antimony(III) sulfide (R-3m), 2D form, 2-layer slab
functional: PBE+D3
electron affinity: 5.3 eV

Al2ScInO6(010) (P2_1/c), film 5.1 angstroms in thickness
functional: PBE
electron affinity: 3.9 eV

indium sesquioxide(100) (C2/m), film 11.6 angstroms in thickness
functional: PBE
electron affinity: 5.5 eV
expt.: In2O3 (Ia-3): electron affinity 4.5 eV

PtSTe(11-20) (P3m1), film 3.8 angstroms in thickness
functional: PBE+rVV10L
electron affinity: 3.9 eV

dicadmium stannate(010) (Pbam), film 10.0 angstroms in thickness
functional: HSE06@PBE
electron affinity: 5.2 eV

cinnabar mercury(II) telluride(10-10), film 6.5 angstroms in thickness
functional: HSE06@PBE
electron affinity: 4.1 eV
expt.: HgTe (F-43m): electron affinity 5.5 eV

In4Te2SeS (Pm), 2D form, 2-layer slab
functional: vdW-DF
remark: doubtful
electron affinity: 4.1 eV

AlIn2Ga3As6 (P31m), (10-10) surface, 6.1 Å film
functional: HSE06@PBE
electron affinity: 4.2 eV

WSeTe (P6_3mc), 2D form, 1 layer thick
functional: PBE+rVV10L
remark: doubtful
electron affinity: 3.9 eV

t-zirconium oxide(100), film 5.4 angstroms in thickness
functional: LDA
electron affinity: 2.7 eV
expt.: ZrO2 (phase not stated): electron affinity 2.4 eV

SiGe(100) (Pmma), d_slab = 9.9 Å, hydrogen termination
functional: r²SCAN
electron affinity: 3.4 eV

ScInN2 (C2/m), (010) surface, 8.0 Å film
functional: HSEsol
electron affinity: 4.1 eV

MoW3S6Se2 (Cm), 2D form, 1 layer thick
functional: PBE+D3(BJ)
remark: doubtful
electron affinity: 3.6 eV

zinc-blende AlP (F-43m), (110) surface, 5.8 Å film
functional: r²SCAN
electron affinity: 5.2 eV

AlIn2As2Sb(11-20) (P3m1), film 8.7 angstroms in thickness
functional: MS2
electron affinity: 4.0 eV

anti-CdCl2-type cesium monoxide(11-20) (R-3m), film 8.3 angstroms in thickness
functional: HSE06@PBE
electron affinity: 1.2 eV
expt.: Cs2O (R-3m): electron affinity 0.6 eV

In2Sb2TeSe5, 2D form
functional: HSE06
remark: doubtful
electron affinity: 4.8 eV

AgBP2S6 (C2), sheet, 2 layers
functional: PW91
electron affinity: 4.5 eV

gallium(III) antimonide(110), film 8.8 angstroms in thickness
functional: PBE+D3
electron affinity: 4.0 eV
expt.: electron affinity 4.06 eV (single crystal, (110) face, photoelectric threshold minus gap)

Sb2Cl3I3 (P31m), 2D form, 2-layer slab
functional: rSCAN
remark: doubtful
electron affinity: 5.2 eV

CdHgBeTe3 (P3m1), (11-20) surface, 8.9 Å film
functional: PBE
electron affinity: 4.0 eV

antifluorite Li2Te (Fm-3m), (111) surface, 11.2 Å film
functional: SCAN
electron affinity: 1.5 eV

AlScYN3(11-20) (P3m1), film 6.3 angstroms in thickness
functional: LDA
electron affinity: 2.3 eV

PdCs2C2(11-20) (P-3m1), film 11.5 angstroms in thickness
functional: PBEsol
electron affinity: 1.1 eV

In4Ga2Se5S, neutral Se vacancy (site 4 of 5) in a sheet, 36-atom cell
functional: PBEsol
remark: doubtful
electron affinity: 4.8 eV

GeSiO4 (Cmmm), (010) surface, 9.3 Å film
functional: PBE
electron affinity: 5.6 eV

Ga3In3Se5Te (Cm), 2D form, 1 layer thick
functional: PBE+D3(BJ)
remark: doubtful
electron affinity: 4.0 eV

EuGe2-type strontium digermanide(11-20), film 4.1 angstroms in thickness
functional: r²SCAN
electron affinity: 3.6 eV

In2SeS (Pm), 2D form, 2-layer slab
functional: LDA
electron affinity: 4.8 eV

NaCl-type lutetium(III) nitride(001), film 14.3 angstroms in thickness
functional: r²SCAN
electron affinity: 2.9 eV

3R-MoSe2 (R3m), sheet, 1 layer
functional: PBE+D3(BJ)
electron affinity: 3.7 eV

β-cristobalite silicon(IV) oxide(110) (I-42d), film 12.5 angstroms in thickness
functional: PBE
electron affinity: 4.5 eV
expt.: SiO2 (phase not stated): electron affinity 0.9 eV